Computed values

CaNiGeH (P4/nmm)
functional: PBEsol
DOS within ~0.2 eV of EF: 0.359 states/eV per atom

TaVC2 (P4/mmm), (110) surface, 10.9 Å film
functional: rVV10
DOS within ~0.2 eV of EF: 0.557 states/eV per atom

Sr2AuC, (001) film, about 10 Å thick, with Hg for the outermost Au
functional: PBE+D3(BJ)
DOS within ~0.2 eV of EF: 1.080 states/eV per atom

rock-salt ScP (Fm-3m, #225)
functional: vdW-DF-cx
DOS within ~0.2 eV of EF: 0.129 states/eV per atom

cubic Fe2AlSi (Fm-3m, #225)
functional: PBEsol
DOS within ~0.2 eV of EF: 0.776 states/eV per atom
average electron speed at the Fermi level: 3.211 10⁵ m/s

TiPtSe2Te2 (Pm), sheet, 2 layers
functional: optB88-vdW
DOS within ~0.2 eV of EF: 0.247 states/eV per atom

IrPd (R-3m), (11-20) surface, 8.2 Å film
functional: PBE
DOS within ~0.2 eV of EF: 1.472 states/eV per atom

trigonal ordered Zr0.5Ti0.5Br (P3m1, #156), free-standing 2D crystal, 3 layers thick
functional: LDA
DOS within ~0.2 eV of EF: 0.607 states/eV per atom